{"formula": "Na₂RuO₃", "sg": "C2/m, #12", "xc": "r2SCAN meta-GGA", "conduction-band density-of-states effective mass [m_0]": 20, "Nc at 300 K [cm^-3]": 2.2e+21, "ΔE to next CB (same spin) [eV]": 0.00, "mh* [m_0]": 8.8, "valence band DOS mass [m_0]": 12, "effective DOS Nv (T = 300 K) [cm^-3]": 9.8e+20}
{"formula": "K₂CaYbBi₂", "sg": "P4̄m2, #115", "xc": "r2SCAN+rVV10", "conduction-band density-of-states effective mass [m_0]": 0.45, "Nc at 300 K [cm^-3]": 7.7e+18, "E_CB2 − E_CB1 [eV]": 0.83, "splitting of the top two valence bands [eV]": 0.00}
{"formula": "Mg₂Sn₃O₈", "sg": "P6₃mc, #186", "xc": "r2SCAN meta-GGA", "conduction-band density-of-states effective mass [m_0]": 0.31, "Nc at 300 K [cm^-3]": 4.3e+18, "E_CB2 − E_CB1 [eV]": 1.60, "mh* [m_0]": 6.2, "valence band DOS mass [m_0]": 9.7, "effective DOS Nv (T = 300 K) [cm^-3]": 7.6e+20}
{"formula": "KNaWO2F4", "sg": "P4/nmm", "xc": "r2SCAN meta-GGA", "conduction-band density-of-states effective mass [m_0]": 15, "Nc at 300 K [cm^-3]": 1.5e+21, "E_CB2 − E_CB1 [eV]": 0.00, "mh* [m_0]": 6.3, "valence band DOS mass [m_0]": 10, "effective DOS Nv (T = 300 K) [cm^-3]": 8.1e+20}
{"formula": "K₄Pb₉", "sg": "P2₁/m, #11", "xc": "r2SCAN meta-GGA", "conduction-band density-of-states effective mass [m_0]": 2.8, "Nc at 300 K [cm^-3]": 1.2e+20, "E_CB2 − E_CB1 [eV]": 0.00, "mh* [m_0]": 0.46, "valence band DOS mass [m_0]": 0.70, "effective DOS Nv (T = 300 K) [cm^-3]": 1.5e+19}
{"formula": "V(NH₃)₃F₃", "sg": "P2₁/c, #14", "xc": "r2SCAN+U+rVV10", "conduction-band density-of-states effective mass [m_0]": 19, "Nc at 300 K [cm^-3]": 2e+21, "ΔE to next CB (same spin) [eV]": 0.00, "E_CBM(opposite spin) − E_CBM [eV]": 1.22, "mh* [m_0]": 9.5, "valence band DOS mass [m_0]": 8.1}
{"formula": "Rb₇DyFe₆O₂(PO₄)₈", "sg": "P1̄, #2", "xc": "r2SCAN+U", "conduction-band density-of-states effective mass [m_0]": 15, "Nc at 300 K [cm^-3]": 1.5e+21, "ΔE to next CB (same spin) [eV]": 0.00, "E_CBM(opposite spin) − E_CBM [eV]": 0.25, "valence band DOS mass [m_0]": 10, "effective DOS Nv (T = 300 K) [cm^-3]": 8.2e+20}
{"formula": "CdSb₂O₆", "sg": "P3̄1m, #162", "xc": "r2SCAN meta-GGA", "conduction-band density-of-states effective mass [m_0]": 0.27, "Nc at 300 K [cm^-3]": 3.5e+18, "E_CB2 − E_CB1 [eV]": 4.05, "mh* [m_0]": 4.4, "valence band DOS mass [m_0]": 13, "effective DOS Nv (T = 300 K) [cm^-3]": 1.1e+21}
{"formula": "Co₂PdRhO₆", "sg": "R3, #146", "xc": "r2SCAN+U", "conduction-band density-of-states effective mass [m_0]": 8.8, "Nc at 300 K [cm^-3]": 6.5e+20, "ΔE to next CB (same spin) [eV]": 0.08, "E_CBM(opposite spin) − E_CBM [eV]": 0.04, "mh* [m_0]": 2.3, "valence band DOS mass [m_0]": 4.3}
{"formula": "InCrF₃", "sg": "P1̄, #2", "xc": "r2SCAN+U+rVV10", "conduction-band density-of-states effective mass [m_0]": 2.4, "Nc at 300 K [cm^-3]": 9.6e+19, "ΔE to next CB (same spin) [eV]": 0.82, "mh* [m_0]": 1.5, "valence band DOS mass [m_0]": 4.1, "effective DOS Nv (T = 300 K) [cm^-3]": 2.1e+20}
{"formula": "Ho₂O₂Se", "sg": "P3̄m1, #164", "xc": "r2SCAN meta-GGA", "conduction-band density-of-states effective mass [m_0]": 0.99, "Nc at 300 K [cm^-3]": 2.5e+19, "E_CB2 − E_CB1 [eV]": 2.31, "mh* [m_0]": 0.74, "valence band DOS mass [m_0]": 2.0, "effective DOS Nv (T = 300 K) [cm^-3]": 6.9e+19}
{"formula": "NaYGeCl₆", "sg": "P3̄1c, #163", "xc": "r2SCAN+rVV10", "conduction-band density-of-states effective mass [m_0]": 15, "Nc at 300 K [cm^-3]": 1.5e+21, "E_CB2 − E_CB1 [eV]": 0.00, "mh* [m_0]": 11, "valence band DOS mass [m_0]": 19, "effective DOS Nv (T = 300 K) [cm^-3]": 2e+21}
{"formula": "SrSbO₂Br", "sg": "Cmcm, #63", "xc": "r2SCAN meta-GGA", "conduction-band density-of-states effective mass [m_0]": 1.1, "Nc at 300 K [cm^-3]": 2.8e+19, "E_CB2 − E_CB1 [eV]": 0.67, "mh* [m_0]": 2.3, "valence band DOS mass [m_0]": 5.1, "effective DOS Nv (T = 300 K) [cm^-3]": 2.9e+20}
{"formula": "Cs2KCmF6", "sg": "P-1", "xc": "r2SCAN meta-GGA", "conduction-band density-of-states effective mass [m_0]": 4.4, "Nc at 300 K [cm^-3]": 2.3e+20, "ΔE to next CB (same spin) [eV]": 0.05, "E_CBM(opposite spin) − E_CBM [eV]": 0.07, "valence band DOS mass [m_0]": 35, "effective DOS Nv (T = 300 K) [cm^-3]": 5.1e+21}
{"formula": "Cs₂Li₂ZnF₆", "sg": "R3̄m, #166", "xc": "r2SCAN meta-GGA", "conduction-band density-of-states effective mass [m_0]": 0.53, "Nc at 300 K [cm^-3]": 9.8e+18, "E_CB2 − E_CB1 [eV]": 2.04, "mh* [m_0]": 18, "valence band DOS mass [m_0]": 31, "effective DOS Nv (T = 300 K) [cm^-3]": 4.3e+21}
{"formula": "Cu₃Ga₂(SeO₃)₆", "sg": "P2₁/c, #14", "xc": "r2SCAN meta-GGA", "conduction-band density-of-states effective mass [m_0]": 16, "Nc at 300 K [cm^-3]": 1.6e+21, "ΔE to next CB (same spin) [eV]": 0.00, "mh* [m_0]": 36, "valence band DOS mass [m_0]": 10, "effective DOS Nv (T = 300 K) [cm^-3]": 8.2e+20}